Calculated properties

monoclinic hafnium oxide, nitrogen–nitrogen defect pair (N(O)–N(O)), charge -1, spin 1/2, on the O site with 4 Hf at a mean 2.20 Å and the O site with 4 Hf at a mean 2.20 Å, about Ci symmetry, nucleus: N with 4 Hf at 2.11 to 2.25 Å, part of the defect and with the most spin, mean of 2 alike
functional: DFT-HSE06
remark: this charge is never the stable one
atomic p spin population ρp (PAW sphere): 0.287 electrons

alpha-quartz silica, tin–oxygen defect pair (Sn(Si)–Oᵢ), charge +2, spin 1, about C1 symmetry, nucleus: O with 1 Si at 1.62 Å and 1 Sn at 1.94 Å, 2.61 Å from the atom with the most spin
functional: DFT-HSE06
atomic p spin population ρp (PAW sphere): 0.019 electrons